First-principles data

We ran PBEsol ΔSCF on r2SCAN+rVV10 geometries on a surface Co atom (bonded to 9 Co, and to Cl and Si of the adsorbate; 0.1 Å above the adsorbate-free surface's top heavy atom; one of 2 alike) beside the adsorbed product of the step SiCl4 → SiCl3* + Cl* on adsorbate-free Co(0001) (at a coverage of 1.19/nm²) (remark: its lab check passed, but had no case like this; the product may have lower forms; about the mean of a spin-split line) and found that its cobalt 2p3/2 core-electron binding energy shift (ΔCEBE) from the same level in the substrate is -0.18 eV. When a surface Co atom (bonded to 7 Si, and to I of the adsorbate; 0.5 Å below the adsorbate-free surface's top heavy atom; one of 3 alike) beside intact adsorbed SiI4 on CoSi2(111) (bare, Si-Co-Si termination) (at a coverage of 0.91/nm²) is calculated with PBEsol ΔSCF on r2SCAN+rVV10 geometries (remark: its lab check passed, but had no case like this; at best metastable, as a reacted form is lower), the cobalt 2p3/2 core-electron binding energy shift (ΔCEBE) from the same level in the substrate is -0.25 eV.